Simulation summary

1. lone Bi adatom at a step of Al(100) whose edge runs along a close-packed row: transition-state theory on r²SCAN+rVV10 (remark: this method missed its lab check on barriers) hopping rate per path along the step edge, at its foot, at 25 °C 730000 s⁻¹, hopping rate per path along the step edge, at its foot, at 100 °C 1.4e+07 s⁻¹, hopping rate per path along the step edge, at its foot, at 250 °C 3.9e+08 s⁻¹, hopping rate per path along the step edge, at its foot, at 400 °C 2.5e+09 s⁻¹
2. lone Mn adatom at a step of Au(100) whose edge runs along a close-packed row: transition-state theory on PBEsol with r²SCAN+rVV10's prefactor (remark: the same calculation in r2SCAN+rVV10 missed its lab check on barriers) hopping rate per path along the step edge, at its foot, at 25 °C 790 s⁻¹, hopping rate per path along the step edge, at its foot, at 100 °C 71000 s⁻¹, hopping rate per path along the step edge, at its foot, at 250 °C 1.2e+07 s⁻¹, hopping rate per path along the step edge, at its foot, at 400 °C 2.1e+08 s⁻¹